DFT results

bare W(100) slab, one impact of a neutral 25 eV He atom, incident along the normal, on a line that passes 0.55 Å from W at the top and 1.49 Å from W 1.5 Å below the top, slab at 0 K
functional: RPBE molecular dynamics
remark: not checked against measurements; the slab relaxed to another structure in this functional; one trajectory, not a mean
largest depth attained by He along the inward normal from the uppermost host atom (negative above it): 0.54 Å
maximum energy imparted to any substrate atom: 1.35 eV

CoSi (space group P213), B20 structure, in tension along [100], other stresses relaxed
functional: r2SCAN meta-GGA
remark: this method missed its lab check
ideal tensile strength (ITS, first local maximum in true stress): 24.7 GPa
normalised ideal strength σ_id/E: 0.075